Simulation summary

compound  space group  system  functional  remark  result
HCOOH* → CHOH* + O* on Mo(110) precovered with 3.6 PF3/nm²  -  1.12 nm² cell  optB88-vdW//rev-vdW-DF2  not checked against measurements  reaction energy at infinite separation of the adsorbed species -1.19 eV
zinc-blende Si0.5Ge0.5  -  Au-for-Si substitution (AuSi), an ordered alloy, net spin 1 μB at charge 0 and 0 μB at charge -1  r²SCAN  the spin is unsure; other motions may carry the capture; such barriers missed their lab check, and real ones can be far lower  nonradiative hole capture barrier in the Marcus approximation, charge state -1 before capture 0.38 eV
CH2CCHC* → CHCCHC* + H* on Rh(100)  -  -  harmonic transition-state theory on r2SCAN+rVV10//rev-vdW-DF2  the same calculation in rev-vdW-DF2 missed its lab check on barriers  log₁₀ of the forward rate constant k_f (s⁻¹) at 200 °C 11.3; log₁₀ of the forward rate constant k_f (s⁻¹) at 300 °C 11.6; log₁₀ of the forward rate constant k_f (s⁻¹) at 400 °C 11.8; base-10 logarithm of the per-site reverse rate constant in s⁻¹ at 300 °C and unit coverages 6.6
the reaction CH3CH(CH3)OH* → CH3CH(CH2)OH* + H* on Ir(111) precovered with 2.9 PF3 per nm²  -  1.03 nm² cell  optB88-vdW//rev-vdW-DF2  the same calculation in rev-vdW-DF2 missed its lab check on clean surfaces' barriers; any barrier to entering the layer is left out  E_TS − E(gas-phase reactant) -0.25 eV
HfO2 on Si(001)  -  O atom (bonded to 1 B at 1.36 Å and 1 Si at 1.70 Å with an angle of 135°; bonded to the added B; 0.2 Å into the Si from the interface) at a Si dangling bond (backed by two Si and one O) with B in place of the Si (charge 0; 0.9 Å into the Si from the interface) in a stack  PBEsol ΔSCF on HSE06 geometries  atoms' shifts narrowly missed their lab check; one small model of the interface  O 1s CLS vs. the same atom with the defect absent 0.35 eV; ΔE_B^initial(O 1s) vs. the same atom without the defect 0.45 eV; final-state (screening) contribution to the O 1s binding energy shift relative to the same atom in the defect-free structure -0.10 eV
α-cristobalite SiO2(101) with a single-silanol density of 4.9 nm⁻²  -  band of the bend of OH bonded to Hf (mixed with the bend of OH bonded to Hf and Si; Hf-O stretch of OH bonded to Hf; the lower in wavenumber of 2 such; one mode per cell) at the reacting site after the step Hf-O-H* + SiMe3(NMe2) → Hf-O-SiMe3* + HNMe2 (earlier: HfCl4 binds at O-H and loses Cl as HCl, then H2O replaces the grafted group's Cl with OH, releasing HCl (three times)), 1.6 nm² cell  PBEsol  not checked against measurements; another conformer than in r2SCAN+rVV10; a dipole slope is far from the other methods'; the product may have lower forms; less sure, as it couples to atoms that were held; rough, from few k-points  IR intensity per cell summed over both in-plane directions 110 km/mol
alpha-Al2O3  R-3c  Cl on O's site next to Ga on Al's site, charge +2, spin 1/2, about C1 symmetry, nucleus: Ga with 4 O at 1.80 to 2.11 Å and 1 Cl at 2.33 Å, part of the defect, 2.63 Å from the atom with the most spin  HSE06  the isotropic part lacks core polarization  smallest-magnitude principal value of the ⁶⁹Ga hyperfine tensor -18.7 MHz; intermediate-magnitude principal value of the ⁶⁹Ga hyperfine tensor -20.2 MHz; ⁶⁹Ga principal hyperfine coupling constant (largest in magnitude) -20.6 MHz
monoclinic HfO2  P21/c  Ba on Hf's site next to Ti on Hf's site, in its lowest form at each charge  r²SCAN  not checked against measurements  relaxation volume in charge state -3 with the Fermi level at the valence band maximum 22.5 Å^3; relaxation volume ΔV_rel of the -3 charge state, Fermi energy at the conduction band edge 19.9 Å^3